First-principles data

harmonic transition-state theory on RPBE//rev-vdW-DF2 run on reaction Ir(EtCp)(chd)* → Ir(cyclo[CH2CHCHCHCHCH])(EtCp)* + H* on Ir(211) precovered with 7.7 CO per nm², 1.82 nm² cell, chd: 1,3-cyclohexadiene (remark: an adsorbate's ring lies on the surface, and has nearly left its metal; may be too fast, as any rise to the separated fragments isn't counted; the reactant is unbound in this method, so this means little) finished: log10(kf/s⁻¹) at 200 °C = 7.2, log10(kf/s⁻¹) at 300 °C = 8.2, log10(kf/s⁻¹) at 400 °C = 8.9